Calculated properties

Zr (space group P63/mmc), V on Zr's site at the prismatic ⟨a⟩ edge dislocation, Burgers vector 1/3⟨11-20⟩, line along [0001], glide plane (1-100), one defect per 10.2 Å of line by GGA-PBEsol -> distance between V and its closest neighboring atom in the bulk 3.07 Å, Löwdin atomic charge on V (bulk) 0.42 e, m_Hirshfeld(V) in the bulk 1.21 μ_B